Simulation summary

## Ni6Co2CuIn6 [R-3]
PET-OMat-S (machine-learned potential) results
E$_{form}$: 0.03 eV atom⁻¹